TiNb₃O₆ (R3̄), substitutional F impurity at the O site, 18f site at (0.08, 0.24, 0.17), most favorable growth conditions for the defect
functional: r2SCAN with HSE06 band edges
remark: further charges may be stable
formation energy with Fermi level at valence band top (charge +1): -0.37 eV
formation energy with Fermi level at valence band top (charge 0): 0.94 eV

Mg₂InSbN₄ (Pmn2₁), In-on-Mg antisite defect, at the chemical potentials of the host's decomposition phases
functional: r2SCAN with HSE06 band edges
remark: further charges may be stable
formation energy with Fermi level at valence band top (charge 0): 0.68 eV

orthorhombic lanthanum tantalate, substitutional W impurity at the Ta site, at the allowed chemical potentials that minimize its formation energy
functional: r2SCAN with HSE06 band edges
remark: further charges may be stable; The perfect crystal gains by a distortion that a defect or a carrier set off in another calculation, so it is probably unstable at 0 K, and these numbers are for the undistorted form
formation energy with Fermi level at valence band top (charge +1): -3.36 eV
formation energy with Fermi level at valence band top (charge 0): 0.58 eV
formation energy with Fermi level at valence band top (charge -1): 4.76 eV

SrCuSbOSe₂ (P2₁/m), substitutional F impurity at the O site, at the allowed chemical potentials that minimize its formation energy
functional: r2SCAN with HSE06 band edges
formation energy with Fermi level at valence band top (charge +1): 0.18 eV